## tetragonal CuZn2GaTe4 (I-42m), Br substitutional on Te (Br_Te), 1/16 substitution
HSE06 results
calculated widest band gap in the vicinity of the Fermi level: 0.994 eV
calculated gap between the highest occupied and lowest unoccupied levels: 0.000 eV

## rhombohedral In3Al2N5 (R-3m), neutral In antisite on the Al site (In_Al), 70-atom host supercell
SCAN0 results
calculated widest band gap in the vicinity of the Fermi level: 3.547 eV
calculated gap between the highest occupied and lowest unoccupied levels: 3.547 eV
experiment: Al0.40In0.60N (alloy, P63mc): optical gap 2.3 eV (film, 298 K, apparent gap, high residual carrier concentration, optical transmittance)

## delafossite LaCuO2 (R-3m), In substitutional on Cu (In_Cu), 1/8 substitution
PBEsol results
calculated widest band gap in the vicinity of the Fermi level: 1.048 eV
calculated gap between the highest occupied and lowest unoccupied levels: 1.048 eV

## Hf3Zr2SSe9 (P3m1), neutral Zr-on-Hf antisite (site 1 of 3), 45-atom cell
DD-r2SCANH results
calculated widest band gap in the vicinity of the Fermi level: 1.122 eV
calculated gap between the highest occupied and lowest unoccupied levels: 1.122 eV

## tetragonal NaAcPb2S4 (I4/mmm), Cd substitutional on Na (Cd_Na), 1/4 substitution
HSE06 results
calculated widest band gap in the vicinity of the Fermi level: 1.342 eV
calculated gap between the highest occupied and lowest unoccupied levels: 0.000 eV

## Ti3Si5C8 (R3m), Ge substituting for Si (site 1 of 5), 20% Ge
DSH+SOC results
calculated widest band gap in the vicinity of the Fermi level: 1.526 eV
calculated gap between the highest occupied and lowest unoccupied levels: 1.526 eV

## Sb2S3, neutral Sb vacancy (site 2 of 2) in a sheet, 30-atom cell
PBEsol results
calculated widest band gap in the vicinity of the Fermi level: 0.748 eV
calculated gap between the highest occupied and lowest unoccupied levels: 0.000 eV

## rhombohedral Ga3Al5P4As4 (R3m), neutral missing P atom (v_P) (site 3 of 4), 48-atom host supercell
HSE06 results
calculated widest band gap in the vicinity of the Fermi level: 0.313 eV
calculated gap between the highest occupied and lowest unoccupied levels: 0.000 eV

## monoclinic Al2BP3 (Cm)
r2SCAN results
calculated widest band gap in the vicinity of the Fermi level: 1.278 eV
calculated gap between the highest occupied and lowest unoccupied levels: 1.278 eV

## monoclinic InAl3N4 (P21), Si substitutional on N (Si_N) (site 1 of 4), 1/16 substitution
r2SCAN results
calculated widest band gap in the vicinity of the Fermi level: 0.900 eV
calculated gap between the highest occupied and lowest unoccupied levels: 0.547 eV

## orthorhombic HgZn5S3Se3 (Pmm2)
AM05 results
calculated widest band gap in the vicinity of the Fermi level: 0.841 eV
calculated gap between the highest occupied and lowest unoccupied levels: 0.841 eV

## Pt2S3Se, Cl substitutional on S (Cl_S) (site 3 of 3) in a sheet, 1/18 substitution
HSE06 results
calculated widest band gap in the vicinity of the Fermi level: 1.974 eV
calculated gap between the highest occupied and lowest unoccupied levels: 0.000 eV

## trigonal ZrRuI6 (P31m)
HSE06 results
calculated widest band gap in the vicinity of the Fermi level: 2.449 eV
calculated gap between the highest occupied and lowest unoccupied levels: 2.449 eV

## tetragonal BeZnS2 (I-42d), neutral missing S atom (v_S), 32-atom host supercell
HSE06 results
calculated widest band gap in the vicinity of the Fermi level: 2.894 eV
calculated gap between the highest occupied and lowest unoccupied levels: 2.894 eV

## zinc-blende ZnS (F-43m), Bi substituting for S, 1 in 16
AM05 results
calculated widest band gap in the vicinity of the Fermi level: 1.231 eV
calculated gap between the highest occupied and lowest unoccupied levels: 0.000 eV
experiment: undoped ZnS (sphalerite, F-43m): band gap 3.6 eV (at Γ)

## cubic Cs2PoBr6 (Fm-3m), neutral missing Po atom (v_Po), 36-atom host supercell
r2SCAN results
calculated widest band gap in the vicinity of the Fermi level: 2.256 eV
calculated gap between the highest occupied and lowest unoccupied levels: 0.000 eV

## GeP, As substitutional on P (As_P) in a sheet, 1/18 substitution
r2SCAN results
calculated widest band gap in the vicinity of the Fermi level: 1.533 eV
calculated gap between the highest occupied and lowest unoccupied levels: 1.533 eV

## Sc4In2AlN7 (C2/m), neutral Sc-on-In antisite, 42-atom cell
DSH results
calculated widest band gap in the vicinity of the Fermi level: 2.352 eV
calculated gap between the highest occupied and lowest unoccupied levels: 2.352 eV

## HfI4 (P-1), neutral H interstitial, 30-atom cell
DD-r2SCANH results
calculated widest band gap in the vicinity of the Fermi level: 2.367 eV
calculated gap between the highest occupied and lowest unoccupied levels: 0.619 eV
M_tot per cell: 1 μB
largest local magnetic moment (spin contribution): 0.313 μB

## trigonal TiSi3O8 (P3), neutral missing O atom (v_O) (site 4 of 4), 36-atom host supercell
HSE06 results
calculated widest band gap in the vicinity of the Fermi level: 5.455 eV
calculated gap between the highest occupied and lowest unoccupied levels: 5.455 eV

## tetragonal MgC2 (P42/mnm), Sn substitutional on Mg (Sn_Mg), 1/8 substitution
RS-DDH results
remark: doubtful
calculated widest band gap in the vicinity of the Fermi level: 2.039 eV

## orthorhombic CsKCdPb (Ama2), In substitutional on Pb (In_Pb), 1/8 substitution
HSE06 results
remark: doubtful
calculated widest band gap in the vicinity of the Fermi level: 0.396 eV
calculated gap between the highest occupied and lowest unoccupied levels: 0.396 eV

## LiThNSe (R-3m), Pb substituting for Li, 1 in 8
r2SCAN results
remark: doubtful: the moment doesn't fit the electron count, so bands are partly filled on this k-mesh
calculated widest band gap in the vicinity of the Fermi level: 1.552 eV
calculated gap between the highest occupied and lowest unoccupied levels: 0.000 eV

## monoclinic CaMg2Al2N4 (Cm)
TPSS results
calculated widest band gap in the vicinity of the Fermi level: 2.283 eV
calculated gap between the highest occupied and lowest unoccupied levels: 2.283 eV